[HISS] Sc4PN3 in Pm-3m: elastic Debye temperature θD = 813.8 K
[DFT-HSE06] Ga2Ag3Dy in P6/mmm, fixed DyCu3Ga2 cell (remark: doubtful): DOS within ~0.2 eV of EF = 0.865 states/eV per atom, degree of spin polarisation around EF = -66.34 %